Task: estimate the DFT-r2SCAN result for NaSr2TlCl6 in R3 (remark: without LO-TO splitting).
Answer: ω_max(Γ) 230 cm^-1

Task: estimate the DFT-r2SCAN result for LaCN₂F in Cmcm.
Answer: cell volume per atom 13.2 Å^3/atom

Task: estimate the HISS result for WPt in Pmma.
Answer: incompressibility 350 GPa

Q: What does HSE06+D3(BJ) give for Hf₂TiTe₆ in P3̄m1?
A: The density of electronic states g(E) within roughly 0.2 eV on either side of the Fermi level is 0.256 states/eV per atom.